SnGe$_3$Si$_3$ (space group Cm), Mn incorporated on the Si sublattice (site 5 of 6), 1 in 18
functional: SOGGA11
remark: doubtful: the moment doesn't fit the electron count, so bands are partly filled on this k-mesh
net spin moment of the cell: 3.444 μB
largest spin moment on one atom: 3.471 μB

TiPtSi (space group Pnma), Mn incorporated on the Pt sublattice, 1 in 8
functional: r2SCANh
net spin moment of the cell: 3 μB
largest spin moment on one atom: 3.431 μB

Zn3Al2Se6 (space group R3), Bi substituting for Se (site 1 of 4), 1 in 24
functional: PBEsol
remark: doubtful
net spin moment of the cell: 0.247 μB
largest spin moment on one atom: 0.048 μB

Cs$_2$NaInH$_6$ (space group Fm$\bar{3}$m), neutral In vacancy defect, 40-atom cell
functional: rMS-RPBEl
remark: doubtful: the moment doesn't fit the electron count, so bands are partly filled on this k-mesh
net spin moment of the cell: 0.753 μB
largest spin moment on one atom: 0.069 μB

IrCo$_2$Ga (space group F$\bar{4}$3m), Mn incorporated on the Co sublattice (next to 4 Co and 4 Ir), 1 in 16
functional: PBEsol
remark: doubtful
net spin moment of the cell: 27.62 μB

Li$_2$NiO$_6$I (space group R3), neutral Li-on-I antisite defect, 40-atom cell
functional: HSE06
net spin moment of the cell: 10 μB
largest spin moment on one atom: 1.282 μB

Ba$_3$MnGe$_2$O$_8$ (space group P$\bar{3}$m1), neutral Ba vacancy defect (23-fold site), 28-atom cell
functional: PBEsol+SOC
net spin moment of the cell: 8.001 μB
largest spin moment on one atom: 3.902 μB
largest orbital moment on one atom, in size: 0.028 μB

AgCd2InS4 (space group I-42m), Pb substituting for In, 1 in 5
functional: PBEsol
remark: doubtful: the moment doesn't fit the electron count, so bands are partly filled on this k-mesh
net spin moment of the cell: 0.750 μB
largest spin moment on one atom: 0.105 μB

hexagonal cadmium selenide, Si incorporated on the Se sublattice, 1 in 18
functional: r²SCAN
net spin moment of the cell: 2 μB

6H-zinc sulfide, neutral Zn vacancy defect (site 1 of 3), 36-atom cell
functional: LDA
remark: doubtful
net spin moment of the cell: 0.000 μB

RaB$_2$SnO$_6$ (space group R$\bar{3}$), P incorporated on the O sublattice, 1 in 18
functional: r2SCAN+D3(BJ)
net spin moment of the cell: 1 μB
largest spin moment on one atom: 0.317 μB

Ba$_2$OFAt (space group C2/m), neutral Ba vacancy defect (3-fold site), 30-atom cell
functional: r²SCAN
net spin moment of the cell: 1.997 μB
largest spin moment on one atom: 0.442 μB

MgCd$_4$S$_3$Se$_2$ (space group P1), neutral Cd vacancy defect (site 3 of 4), 30-atom cell
functional: r2SCAN0
net spin moment of the cell: 2 μB

L12 CrPt3 (space group Pm-3m), Ag substituting for Cr, 1 in 8
functional: LDA (VWN)
remark: doubtful
net spin moment of the cell: 16.84 μB

C$_3$N (space group Cmmm), neutral C vacancy defect (site 1 of 2), 32-atom cell
functional: r2SCAN+D4
net spin moment of the cell: 2 μB

Sr2ZnS3 (space group Pnma), As substituting for S (site 2 of 3), 1 in 24
functional: SOGGA
net spin moment of the cell: 1.001 μB
largest spin moment on one atom: 0.287 μB

lithium peroxide (LiO) (space group P4$_2$/mnm), Mg incorporated on the Li sublattice, 1 in 16
functional: r²SCAN
net spin moment of the cell: 1 μB
largest spin moment on one atom: 0.453 μB

magnesium telluride (MgTe) (space group R$\bar{3}$m), neutral F at an interstitial site, 28-atom cell
functional: rVV10
remark: doubtful: the moment doesn't fit the electron count, so bands are partly filled on this k-mesh
net spin moment of the cell: 0.740 μB
largest spin moment on one atom: 0.062 μB

CuSO$_3$ (space group C2/m), neutral Cu vacancy defect, 30-atom cell
functional: r2SCAN+D3(BJ)
remark: doubtful: the moment doesn't fit the electron count, so bands are partly filled on this k-mesh
net spin moment of the cell: 0.764 μB
largest spin moment on one atom: 0.569 μB

LaAl$_3$O$_6$ (space group C2/c), Hf incorporated on the La sublattice, 1 in 4
functional: r²SCAN
net spin moment of the cell: 1 μB

4H-SnS2 (space group P63mc), Cr substituting for Sn, 1 in 8
functional: optB88-vdW+U+SOC
remark: doubtful: the moment doesn't fit the electron count, so bands are partly filled on this k-mesh
net spin moment of the cell: 2.627 μB
largest spin moment on one atom: 3.152 μB
largest orbital moment on one atom, in size: 0.024 μB

Ca2Al2O5 (space group Ima2), Ag substituting for Ca, 1 in 8
functional: PBEsol+SOC
net spin moment of the cell: 0.996 μB
largest spin moment on one atom: 0.358 μB
largest orbital moment on one atom, in size: 0.102 μB

In$_3$GaAl$_4$N$_8$ (space group P3m1), neutral Li at an interstitial site, 48-atom cell
functional: r²SCAN
remark: doubtful
net spin moment of the cell: 0.125 μB
largest spin moment on one atom: 0.009 μB

tetragonal silicon disulfide, Au incorporated on the Si sublattice, 1 in 8
functional: mTASK
net spin moment of the cell: 0.996 μB
largest spin moment on one atom: 0.148 μB

Mg$_3$MoO$_6$ (space group R$\bar{3}$), neutral native Mg interstitial, 40-atom cell
functional: PBEsol
net spin moment of the cell: 2 μB

nickel tungstate (NiWO$_4$) (space group C2/m), Ga incorporated on the Ni sublattice (site 2 of 2), 1 in 4
functional: LDA+U
net spin moment of the cell: 5 μB
largest spin moment on one atom: 1.644 μB

titanium disulfide (TiS$_2$) (space group I4$_1$/amd), Mn incorporated on the Ti sublattice, 1 in 8
functional: mTASK
net spin moment of the cell: 3 μB
largest spin moment on one atom: 3.476 μB

ScIn$_2$AlN$_4$ (space group P3m1), Zn incorporated on the Al sublattice, 1 in 4
functional: r²SCAN
remark: doubtful: the moment doesn't fit the electron count, so bands are partly filled on this k-mesh
net spin moment of the cell: 0.748 μB
largest spin moment on one atom: 0.169 μB

Sc$_3$GaO$_6$ (space group Cmc2$_1$), Cd incorporated on the Ga sublattice, 1 in 4
functional: r2SCAN+D3(BJ)-ATM
net spin moment of the cell: 1 μB
largest spin moment on one atom: 0.369 μB

zinc-blende beryllium oxide, Cl incorporated on the O sublattice, 1 in 27
functional: SCAN+rVV10
remark: doubtful
net spin moment of the cell: 0.407 μB
largest spin moment on one atom: 0.011 μB

HfSn$_4$SSe$_9$, As incorporated on the Se sublattice (site 2 of 9) in a sheet, 1 in 18
functional: r²SCAN
remark: doubtful
net spin moment of the cell: 0.333 μB
largest spin moment on one atom: 0.126 μB

Y$_4$S$_3$O$_4$ (space group Amm2), neutral Y vacancy defect (site 1 of 3), 33-atom cell
functional: PBEsol
remark: doubtful
net spin moment of the cell: 0.330 μB
largest spin moment on one atom: 0.046 μB